We ran hybrid DFT (HSE06) on a vanadium-on-titanium substitution in rutile titanium(IV) oxide (P4_2/mnm) (charge -1, spin 1, about D2h symmetry, nucleus: Ti with 6 O at 1.93 to 2.00 Å, 3.57 Å from the atom with the most spin, mean of 4 alike) (remark: hardly checked against measurements for such a metal) and found that its ⁴⁷Ti Fermi contact term a_iso is -0.44 MHz and its A_dip(⁴⁷Ti) (A∥ = A_iso + 2A_dip) is -0.16 MHz.